optB86b-vdW gives BeGeP2 (I-42d) a cell volume per atom of 17.5 Å3/atom.
DFT (r2SCAN) predicts that Hf3PN (Cmcm) has a cell volume per atom of 15.3 Å3/atom.
DFT (r2SCAN) gives the (11-20) Nb2CuAl3 surface (R-3m) a work function Φ of 4.54 eV.
an optimally tuned hybrid (PBE-based, with a spin-orbit correction) gives ullmannite-type BiIrSe a calculated difference between the minimum direct gap and the fundamental gap with the optimally tuned hybrid functional of 0.40 eV.
r²SCAN+U gives Li4Ni3Ti3Nb2O16 (Cm) a density ρ of 4.49 g cm⁻³ and a decomposition energy (negative if stable) of 19 meV atom⁻¹.
As measured, BaTi2O5 (C2) has a density of 5.2 g/cm³ (monoclinic, single crystal). DFT (r2SCAN) gives BaTi2O5 (C2) a density ρ of 5.09 g cm⁻³, a decomposition energy (negative if stable) of 5 meV atom⁻¹ and a crystal binding energy relative to isolated atoms of 6.59 eV atom⁻¹.
DD-r²SCANH with spin-orbit coupling gives Cu2BeSiS4 (I-42m) a calculated bandgap of 2.91 eV.
DFT (r2SCAN) predicts that La3As2Se (Immm) has an E_form of -2.03 eV atom⁻¹.
r²SCAN+rVV10 predicts that ordered Mg0.75Zn0.25O (Pm-3m) has a density ρ of 4.51 g cm⁻³, a decomposition energy (negative if stable) of 17 meV atom⁻¹ and a crystal binding energy relative to isolated atoms of 4.99 eV atom⁻¹.
DFT (r2SCAN) predicts that Ba2CdAs2 (Cmc2_1) has a shear modulus μ of 22 GPa and a Young's modulus of elasticity of 56 GPa.
DFT (r2SCAN) gives Y5P4Se (Immm) a r2SCAN square-wire resistivity ρ (w = 8 nm, T = 300 K, any SOC correction included) of 34.7 uOhm cm, a Drude relaxation time at 300 K (r2SCAN, with any spin-orbit correction) of 23.9 fs, a r2SCAN Ziman electron-phonon resistivity at 77 K, SOC-corrected where applicable of 1.93 uOhm cm, a r2SCAN plasma energy including any spin-orbit correction of 3.40 eV, a d ln ρ_e-ph/dT at T = 300 K (r2SCAN, SOC-corrected where applicable) of 0.389 % per K and a resistivity anisotropy ρ_max/ρ_min of 1.61.
DFT (r2SCAN) predicts that CaZnOSe (P6_3mc) has an E_form of -2.01 eV atom⁻¹.